DFT results

PBEsol + spin-orbit coupling predicts that SrAuSi3 (I4mm) has a temperature coefficient of resistance (TCR) at room temperature of 0.38 % per K, an electrical resistivity at 77 K of 2.6 μΩ-cm, a ρ_wire (8 nm, 300 K, best of three axes) of 26 μΩ-cm, a current-weighted electron mean free path at room temperature of 9.8 nm, a transport relaxation time τtr (Drude model, 300 K) of 10 fs and an electronic heat conductivity λe at room temperature by the Wiedemann–Franz–Lorenz law of 37 W/m·K. PBEsol + spin-orbit coupling predicts that InSb2Te4 (R-3m) has a temperature coefficient of resistance (TCR) at room temperature of 0.34 % per K, an electrical resistivity at 77 K of 16 μΩ-cm, a ρ_wire (8 nm, 300 K, best of three axes) of 76 μΩ-cm, a current-weighted electron mean free path at room temperature of 2.8 nm, a transport relaxation time τtr (Drude model, 300 K) of 4.4 fs and an electronic heat conductivity λe at room temperature by the Wiedemann–Franz–Lorenz law of 10 W/m·K. DFT (r2SCAN) gives orthorhombic BaNi2P4 a temperature coefficient of resistance (TCR) at room temperature of 0.41 % per K, an electrical resistivity at 77 K of 2.4 μΩ-cm, a ρ_wire (8 nm, 300 K, best of three axes) of 28 μΩ-cm, a current-weighted electron mean free path at room temperature of 11 nm, a transport relaxation time τtr (Drude model, 300 K) of 18 fs and an electronic heat conductivity λe at room temperature by the Wiedemann–Franz–Lorenz law of 33 W/m·K. DFT (r2SCAN) gives YB12 (Fm-3m) a temperature coefficient of resistance (TCR) at room temperature of 0.50 % per K, an electrical resistivity at 77 K of 0.57 μΩ-cm, a ρ_wire (8 nm, 300 K, best of three axes) of 21 μΩ-cm, a current-weighted electron mean free path at room temperature of 22 nm, a transport relaxation time τtr (Drude model, 300 K) of 19 fs and an electronic heat conductivity λe at room temperature by the Wiedemann–Franz–Lorenz law of 83 W/m·K.